hafnium (Hf) [P6$_3$/mmc], substitutional Se solute on the Hf site at the (0001) deformation fault (I2) | DFT-r2SCAN (remark: this method missed its lab check; a lower structure may be missing) | change in fault energy per 1% of sites, estimated for a dilute random solid solution: -34.3 mJ/m²
Pt [Fm-3m], (243) surface, unreconstructed, vicinal to (111) | r2SCAN+rVV10 on rescaled PBEsol geometries (remark: not checked against measurements) | work function: 5.6 eV [observed: Pt (fcc, Fm-3m): work function 5.32 eV]
α-cristobalite SiO2(101) with 4.9 single silanols per nm², band of the symmetric N-C stretch of CH3 bonded to N (the lower in wavenumber of 2 such; one mode per cell) at the reacting site after the step Hf-O-H* + SiH(NMe2)3 → Hf-O-SiH(NMe2)2* + HNMe2 (earlier: HfCl4 binds at O-H and loses Cl as HCl, then H2O replaces the grafted group's Cl with OH, releasing HCl (three times)), 1.6 nm² cell | rev-vdW-DF2 (remark: such values missed their lab check in r2SCAN+rVV10; the product may have lower forms) | vibrational frequency in the harmonic approximation: 927 cm-1
β-Si$_3$N$_4$(0001) with NH$_2$ at 6.0 × 10¹⁴ cm⁻² and NH at 6.0 × 10¹⁴ cm⁻², reaction N-H* + Ta(NtBu)(NMe2)3 → N-Ta(NtBu)(NMe2)2* + HNMe2 (first ligand exchange), cell area 1.50 nm² | r2SCAN+rVV10 (remark: charges from the smooth valence density) | net Bader charge of the reacting H at the TS: 0.48 e | net Bader charge of the reacting Ta at the TS: 2.49 e
polar orthorhombic (Pca21) Hf0.5Zr0.5O2 with Sc on 3.12% of the cation sites and F on 1.56% of the anion sites, stress-free, one quasi-random Zr16Hf15ScO63F cell, uniform polarization reversal with the polar and spacer layers swapping roles | DFT-PBEsol (remark: not checked against measurements; another path to the same state is lower) | ferroelectric switching barrier: 101.2 meV per formula unit
amorphous indium gallium zinc oxide with an atomic ratio of In:Ga:Zn = 3:1:1, In atom (bonded to 5 O; to 6 O without the defect; 2.57 Å from the defect) at an O vacancy (charge 0; the missing O was bonded to 4 In; nearest metals In at 1.8 Å, In at 2.1 Å, In at 2.4 Å, In at 2.6 Å and In at 3.8 Å) | HSE06 on r2SCAN geometries (remark: such values missed their lab check, which had only other elements; a learned potential made the glass) | indium-115 quadrupolar coupling C_Q: -216 MHz
single Sn adatom at a close-packed step of Rh(100) | RPBE | E(step foot) − E(terrace): -0.289 eV
Ga_As substitutional defect near the Al$_2$O$_3$/In$_{0.5}$Ga$_{0.5}$As(110) interface, depth 9.1 Å into In$_{0.5}$Ga$_{0.5}$As from interface 2 (bottom In$_{0.5}$Ga$_{0.5}$As(110)/Al$_2$O$_3$ interface), bonded to 2 Ga and 2 In | DFT-HSE06 (remark: one site in one model; shallow levels aren't counted) | charge state with minimum formation energy at the In$_{0.5}$Ga$_{0.5}$As VBM: 0.00 e | stable charge state for the Fermi level at the In$_{0.5}$Ga$_{0.5}$As conduction band minimum: -1 e
gaseous BMe2(NMe3), name: dimethyl(trimethylamine)boron | G0W0@ωB97X-D3(BJ)//ωB97X-D3(BJ) (remark: not checked against measurements) | binding energy of occupied level 1, counted from the highest, with levels of like energy grouped: 5.2 eV | binding energy of occupied level 2, counted from the highest, with levels of like energy grouped: 10.2 eV | binding energy of occupied level 3, counted from the highest, with levels of like energy grouped: 11.0 eV | binding energy of occupied level 4, counted from the highest, with levels of like energy grouped: 12.4 eV | binding energy of occupied level 5, counted from the highest, with levels of like energy grouped: 12.7 eV | binding energy of occupied level 6, counted from the highest, with levels of like energy grouped: 13.1 eV
Si2CN4 (silicon carbodiimide nitride) [Aea2], Er dopant on a C site | DFT-HSE06 (remark: the carriers may be the host's own; a charge may not be stable; the host's gap may be too narrow; not checked against measurements; 4f levels left out) | ε(-1/-2) − E$_v$: 4.44 eV | E$_c$ − ε(-1/-2): 1.34 eV
B-O bond-breaking reaction in wet etching of borosilicate glass (modeled as a B(OH)$_2$-OSi(OH)$_3$ cluster) by aqueous OH⁻, no added explicit water, 1 mol L⁻¹ etchant, associative reaction path | PBE0-D3(BJ)/SMD//B3LYP-D4 (remark: this method missed its lab check; with so few waters the separated reactants lie too high, so the etchant seems too reactive) | free energy of the pre-reaction complex with respect to the isolated reactants at 25 °C: -75.3 kJ mol⁻¹ | activation free energy ΔG‡ from the isolated reactants to TS1 at 25 °C (H transfer with formation of the B-O bond): -28.4 kJ mol⁻¹ | relative Gibbs energy of the intermediate adduct (25 °C, separated reactants taken as zero): -74.1 kJ mol⁻¹ | Gibbs free energy of TS2 (B–O bond cleavage) relative to the separated reactants at 25 °C: -18.9 kJ mol⁻¹ | free energy of the product complex with respect to the isolated reactants at 25 °C: -72.7 kJ mol⁻¹
tetragonal (P42/nmc) HfO2 with S on 1.56% of the anion sites, stress-free, Hf32O63S cell | DFT-PBEsol (remark: not checked against measurements; the tetragonal cell is distorted, and is tetragonal only on average; the cell is held, and may deform if free) | one third of the trace of the optical dielectric tensor: 5.10
amorphous indium gallium zinc oxide with an atomic ratio of In:Ga:Zn = 4:1:1, In atom (bonded to 5 O; 3.48 Å from the defect) at an O vacancy (charge +2; the missing O was bonded to 2 In and 1 Ga; nearest metals Ga at 2.2 Å, In at 2.3 Å, In at 2.4 Å, Zn at 3.0 Å and In at 3.0 Å) | HSE06 on r2SCAN geometries (remark: such values missed their lab check, which had only other elements; a learned potential made the glass; includes a lasting rearrangement of the glass; the sign means little, as η is near 1) | indium-115 quadrupolar coupling C_Q: -159 MHz
otherwise clean GaP(110) surface, reaction Cl* + H* → HCl(g) (recombinative desorption) at two top atoms that face each other across a trough (Ga-Cl and P-H), cell area 1.25 nm² | r2SCAN+rVV10 (remark: the saddle may be that of another motion) | TS bond length of the new Cl-H bond: 1.28 Å | saddle-point distance R(P···H) of the bond broken in the reaction: 3.69 Å | saddle-point distance R(Ga···Cl) of the bond broken in the reaction: 2.77 Å
reaction SiBrCl$_2$* → SiBrCl* + Cl* on Si-terminated ZrSi$_2$(021) (axes c < a < b) | r2SCAN+rVV10//rev-vdW-DF2 (remark: the same calculation in rev-vdW-DF2 missed its lab check; the barrier may be too low, as DFT didn't follow the whole path) | E$_a$ from the adsorbed reactant: 0.42 eV
the reaction Ru(Me-amd)2(CO)2* → Ru(Me-amd)(CO)2* + Me-amd* on Ru(10-15) precovered with 11.8 H per nm², 1.69 nm² cell, Me-amd: N,N'-dimethylacetamidinate | r2SCAN+rVV10//rev-vdW-DF2 (remark: the same calculation in rev-vdW-DF2 missed its lab check on clean surfaces' barriers; the barrier may be far too high, as the path may not begin at the reactant's lowest pose; the saddle has no imaginary mode on a rigid slab; it binds differently on the clean surface) | TS energy shift, covered minus clean surface, gas-referenced: 1.88 eV